Computed values

formula	symmetry	method	cell volume per atom [Å^3/atom]
Ge2ZrTiO8	Cmm2	r2SCAN meta-GGA	10.5